Calculated properties

crystal & system & method & remark & result \\
\hline
6-cation-layer α-Al2O3(11-20) slab (corundum, R-3c) in vacuum & Miller indices referred to a 4.8 × 4.8 × 13.0 Å cell, 5 H2O adsorbed per 36 Å² surface cell on each side & r²SCAN on r²SCAN+rVV10 geometries & the same calculation in r2SCAN+rVV10 missed its lab check & γ_surf (mean of both faces, relative to the crystal and free H2O at 0 K) -0.75 J m-2; total-energy change on adsorption per H2O added to the pristine slab (negative if stabilizing) -1.348 eV \\
FSG dielectric (SiOF) with [F] = 7 at.% (Si36F8O68) & reaction Si-O + H2 → Si-H + H-O of one molecule with one Si-O bond, attack at the Si of one SiO4 unit, 1.62 Å bond taken as typical, leaving O shared by 2 Si with a bridging angle of 142° & PBE0-D3(BJ) on r²SCAN+rVV10 geometries & the glass is a bond-switching model & computed gamma-point energy gap of the simulation cell before exposure to the molecule 8.47 eV; computed Γ-point band gap of the supercell in the pre-reaction complex 8.51 eV; computed Γ-point band gap of the cell at the transition state 7.50 eV; computed Γ-point band gap of the product supercell 8.30 eV \\